Simulation summary

[HSE06 ΔSCF] SiO2 on Si(001) (model 2), O atom (bonded to 2 Si at 1.62 to 1.63 Å with an angle of 139°; 3.3 Å from the defect's centre; 1.6 Å into the amorphous SiO2 from the interface) at a Si dangling bond (backed by three Si, a centre of the Pb family) (charge 0; spin moment 1 μB; 1.3 Å into the Si from the interface) in a stack (remark: atoms' shifts narrowly missed their lab check; one small model of the interface; the mean of any spin-split line): core-level O 1s binding-energy shift (relative to the same atom without the defect) = -0.02 eV